Computed values

Crystal  System  Method  Remark  Bond dissociation energy (BDE) at 0 K [eV]
I atom loss from gaseous HfI4 to form HfI3  -  r²SCAN-D4//ωB97X-D3(BJ)  not checked against measurements  3.70
the gas-phase dissociation SnH3 → SnH2 + H  -  r²SCAN-D4//ωB97X-D3(BJ)  not checked against measurements  2.16
dissociation of gaseous SnH2(OH)2 into SnH2(OH) and OH  -  PBE0-D3(BJ)//ωB97X-D3(BJ)  not checked against measurements  3.80
gas-phase dissociation InMe3(OMe2) → InMe3 + Me2O  -  r²SCAN-D4//ωB97X-D3(BJ)  not checked against measurements  0.53
the gas-phase dissociation ZnEt(NHtBu) → Zn(NHtBu) + C2H5  -  PBE0-D3(BJ)//ωB97X-D3(BJ)  not checked against measurements  2.86
the gas-phase dissociation Ir(C5Me5)(C2H4) → Ir(C2H4) + C5Me5  -  ωB97M-V//ωB97X-D3(BJ)  not checked against measurements  4.03
F atom loss from gaseous CF3O to form COF2  parent molecule: trifluoromethoxy radical  CCSD(T)//ωB97X-D3(BJ)  not checked against measurements  1.00
Cl atom loss from gaseous WCl5(OH2) to form WCl4(OH2)  -  PBE0-D3(BJ)//ωB97X-D3(BJ)  not checked against measurements  2.71
dissociation of gaseous Y(SiH3)Cl2 into YCl2 and SiH3  -  CCSD(T)//ωB97X-D3(BJ)  not checked against measurements  2.47
gas-phase dissociation SnMeEt → SnEt + CH3  -  r²SCAN-D4//ωB97X-D3(BJ)  not checked against measurements  2.17
the gas-phase dissociation C2H3 → C2H2 + H  parent molecule: vinyl radical  B2GP-PLYP-D3(BJ)//ωB97X-D3(BJ)  not checked against measurements  1.45
dissociation of gaseous TeH(SiH3) into TeH and SiH3  -  CCSD(T)//ωB97X-D3(BJ)  not checked against measurements  2.59
dissociation of gaseous GeH(SiH3) into GeH and SiH3  -  CCSD(T)//ωB97X-D3(BJ)  not checked against measurements  2.41
Br atom loss from gaseous CBrI2 to form CI2  -  ωB97M-V//ωB97X-D3(BJ)  not checked against measurements  2.45
gas-phase dissociation Ge(allyl)Cl3 → GeCl3 + allyl  -  r²SCAN-D4//ωB97X-D3(BJ)  not checked against measurements  2.32
gas-phase dissociation ZrCl2(NMe2) → ZrCl2 + NMe2  -  PBE0-D3(BJ)//ωB97X-D3(BJ)  not checked against measurements  4.02
gas-phase dissociation Ta(NtBu)F → Ta(NtBu) + F  -  B2GP-PLYP-D3(BJ)//ωB97X-D3(BJ)  not checked against measurements  6.07
Br atom loss from gaseous TeO2Br to form TeO2  -  PBE0-D3(BJ)//ωB97X-D3(BJ)  not checked against measurements  1.00
gas-phase dissociation SiH2F(NsBu2) → SiHF(NsBu2) + H  -  ωB97M-V//ωB97X-D3(BJ)  not checked against measurements  4.07
the gas-phase dissociation ZnEt(SMe) → Zn(SMe) + C2H5  -  CCSD(T)//ωB97X-D3(BJ)  not checked against measurements  2.97
the gas-phase dissociation Co(CO)(NO)(PF3) → Co(CO)(NO) + PF3  -  PBE0-D3(BJ)//ωB97X-D3(BJ)  not checked against measurements  1.28
gas-phase dissociation Nb(O)Me3 → NbMe3 + O  -  PBE0-D3(BJ)//ωB97X-D3(BJ)  not checked against measurements  7.85
dissociation of gaseous Mo(CO)6 into Mo(CO)5 and CO  -  B2GP-PLYP-D3(BJ)//ωB97X-D3(BJ)  not checked against measurements  1.76
H atom loss from gaseous GeH3F to form GeH2F  -  r²SCAN-D4//ωB97X-D3(BJ)  not checked against measurements  3.45